Computed values

the aqueous cleavage of the Si-Si bond of SiHF2-SiH3 (a cluster model of silicon) by NH2O⁻, 3 further explicit waters, etchant at 1 mol/L, associative path by r2SCAN-D4/SMD//B3LYP-D4 (remark: this method missed its lab check) => Gibbs energy of the first intermediate relative to the separated reactants (adduct, 25 °C) -60.1 kJ/mol, Gibbs energy of the second intermediate relative to the separated reactants (adduct, 25 °C) -13.5 kJ/mol, Gibbs energy of the third intermediate relative to the separated reactants (adduct, 25 °C) -32.2 kJ/mol, Gibbs energy of the fourth transition state relative to the separated reactants (Si-Si breaks, 25 °C) -21.1 kJ/mol, Gibbs energy of the fourth intermediate relative to the separated reactants (with the bond broken and a new group on the center, 25 °C) -54.2 kJ/mol, Gibbs energy of the fifth transition state relative to the separated reactants (H transfer, 25 °C) -58.9 kJ/mol
acidic Si–O hydrolysis (cluster: Si(OH)$_2$F-OSi(OH)$_3$, model for: SiO$_2$, etchant: aq. H$_3$O⁺), explicit solvation by 4 further H2O, 1 mol dm⁻³ etchant, by an associative mechanism by r2SCAN-D4/SMD//B3LYP-D4 (remark: this method missed its lab check; a structure keeps a stray imaginary mode; probably too high, as the hydronium must stay beside the bond) => Gibbs energy of the first intermediate relative to the separated reactants (adduct, 25 °C) 38.6 kJ/mol
aqueous OH⁻ etching of the Si–Si bond in SiF$_3$-SiH$_2$PH$_2$, a cluster model of P-doped Si, explicit solvation by 3 further H2O, 1 mol dm⁻³ etchant, by an associative mechanism by ωB97M-V/SMD//B3LYP-D4 (remark: this method missed its lab check) => Gibbs energy of the first intermediate relative to the separated reactants (adduct, 25 °C) -68.8 kJ/mol, Gibbs energy of the second transition state relative to the separated reactants (Si-Si breaks, 25 °C) -0.3 kJ/mol, Gibbs energy of the second intermediate relative to the separated reactants (with the bond broken and a new group on the center, 25 °C) -14.2 kJ/mol, Gibbs energy of the product complex relative to the separated reactants (25 °C) -181.1 kJ/mol